Formula; Space group; Theory; Imaginary part of the interband dielectric function at 3 eV; Imaginary part of the interband dielectric function at 5 eV
TiCuAuIn; F-43m; r2SCAN; 24; 8.6
BaCa₂Zn₂Si₂; R-3m, no. 166; r2SCAN; 12; 5.5
Pd4Cu3As; I4/mmm; r2SCAN; 9.4; 6.9
YAu₂Zn₂; I4/mmm, no. 139; r2SCAN; 10; 5.9